{"formula": "clean Ru(0001)", "case": "reaction Hf(NEtMe)4 → C12H31HfN4* + H* (by C-H scission; Hf(NEtMe)4 = tetrakis(ethylmethylamido)hafnium), simulation cell cross-section 1.01 nm²", "xc": "r2SCAN+rVV10", "remark": "crowded by its periodic images", "dTS(C–H) of the bond cleaved in the reaction [Å]": 1.52, "lower bound on the magnitude of the imaginary vibrational frequency at the transition state [cm-1]": 944, "ZPE(TS) − ZPE(separated reactants) [eV]": -0.16}
{"formula": "In0.5Ga0.5P(001)-(2×2), H-covered", "case": "reaction Mg(C5H5)2(g) + H* → MgC5H5* + C5H6(g) (exchange with a surface group; the molecule's C atom bonds to the surface group's H atom, and the rest of the molecule stays on the surface) at a surface P atom, one hydrogen bonded to each dimer, in-plane cell area 1.28 nm²", "xc": "r2SCAN+rVV10", "remark": "one random arrangement of the alloy", "d(C–H) at the TS (bond formed) [Å]": 1.37, "length of the shortest of 5 scissile Mg–C bonds in the TS geometry [Å]": 2.34, "length of the longest of 5 scissile Mg–C bonds in the TS geometry [Å]": 3.24, "TS bond length of the P–H bond that is cleaved [Å]": 1.74, "lower bound on the imaginary vibrational wavenumber of the transition state [cm-1]": 714}
{"formula": "NiSi(010) (bare, space group Pnma, shortest axis b)", "case": "reaction BuSH → C4H9S* + H* (by C-H scission; BuSH = butanethiol), simulation cell cross-section 1.13 nm²", "xc": "r2SCAN+rVV10", "remark": "the slab has a lower form", "dTS(C–H) of the bond cleaved in the reaction [Å]": 1.61, "lower bound on the magnitude of the imaginary vibrational frequency at the transition state [cm-1]": 787}
{"formula": "clean C54-TiSi2(001)", "case": "reaction Ru(cymene)(chd) → C16H21Ru* + H* (by C-H scission; Ru(cymene)(chd) = (1,3-cyclohexadiene)(p-cymene)ruthenium), simulation cell cross-section 1.57 nm²", "xc": "r2SCAN+rVV10", "remark": "the slab has a lower form", "dTS(C–H) of the bond cleaved in the reaction [Å]": 1.56, "lower bound on the magnitude of the imaginary vibrational frequency at the transition state [cm-1]": 638, "ZPE(TS) − ZPE(separated reactants) [eV]": -0.20}